First-principles data

## WGe2 (0 0 1) surface (space group I4/mmm), outermost layer Ge, subsurface W
r²SCAN results
surface energy: 1.67 J/m²

## Pr3SbO7 (2 0 1) surface (space group Cmcm), outermost layer O (out of PrSbO2), subsurface PrO (out of PrO2), O, PrO (out of PrO2) and PrSbO2, from the bulk band edges
r²SCAN results
remark: 4f levels left out
ionization energy: 6.39 eV

## NaSrBO3 (space group P21/c), (010) surface, ending in Na over O
r²SCAN results
surface energy: 0.74 J/m²

## Ba3SiS5 (0 1 1) surface (space group Pnma), outermost layer S, subsurface Ba, from the bulk band edges
r²SCAN+rVV10 results
electron affinity: 1.08 eV